Simulation summary

r2SCAN predicts that Cd5Ge2N10Sn3 [I-4, #82] has a compression modulus of 143 GPa.
r2SCAN gives MoNbS3 [P6322, #182] a compression modulus of 119 GPa.